Computed values

HSE06 hybrid DFT run on near-interfacial (V_O + 2 F) defect in the a-Al₂O₃/bixbyite In₂O₃(001) heterostructure, at a depth of 4.7 Å from interface 1 in bixbyite In₂O₃ (remark: one site in one model; not checked against measurements) finished: binding energy (positive if bound) relative to 2 separate atoms of interstitial F 7.2 Å into the bixbyite In2O3 (Fermi level at the VBM of bixbyite In2O3) = -1.52 eV, binding energy (positive if bound) relative to 2 separate atoms of interstitial F 7.2 Å into the bixbyite In2O3 (Fermi level at mid-gap of bixbyite In2O3) = 3.69 eV, binding energy (positive if bound) relative to 2 separate atoms of interstitial F 7.2 Å into the bixbyite In2O3 (Fermi level at the CBM of bixbyite In2O3) = 4.21 eV